Computed values

* Ta3AsP2 (P-6m2), (11-20) facet, 5.0 Å thick: HSE06 (remark: doubtful: it includes the strain energy of another functional's geometry) surface energy 2.4 J/m2
* FePd4CoPt3 (Cm): EAM (force field) volume 14 Å³/atom
* HgP2 (Cm): HISS+SOC calculated band gap 0.7 eV
* HfSnO4 (P2/c), (001) facet, 10.5 Å thick: PBEsol ionization potential 6.8 eV
* strontium trisulfide (SrS3) (P-421m), (100) facet, 16.6 Å thick: GW (G0W0@r²SCAN) calculated band gap 3.2 eV
* TiNb3Co8 (P3m1), neutral V_Co center (site 2 of 4), 36-atom supercell, referenced to the pure elements: r2SCAN (remark: doubtful) formation energy 2.0 eV
* CoNi2Cu (P4/mmm), (110) facet, 5.2 Å thick: HSE12s (remark: doubtful: the cells may be in different spin or electronic states, so their differences needn't come from the stated change) magnetic moment 1.0 μB/atom
* Hf6O (P-31m), neutral V_O center, 28-site supercell: r²SCAN+D3(BJ)-ATM density of states within about 0.4 eV of the Fermi level 0.615 states/eV per atom